DFT results

We ran PET-OMAD-S (machine-learned potential) on cubic KSrHfBiO₆ (F-43m) ((001) biaxial strain, ε = +1.5%) and found that its energy relative to the unstrained cell is 6.293 meV/atom and its mean in-plane stress, positive in tension is 4.664 GPa.
When rhombohedral Fe₂HfTiO₆ (R3) (at a pressure of 3 GPa) is calculated with DFT-LDA, the change in volume is -5.206 %.